Computed values

| compound | space group | theory | refractive index perpendicular to the c axis at 589 nm | refractive index along the c axis at 589 nm |
|---|---|---|---|---|
| rhombohedral Cs₃NbOS₃ | R3m | r2SCAN+rVV10 shifted to the HSE06 gap | 2.11 | 1.96 |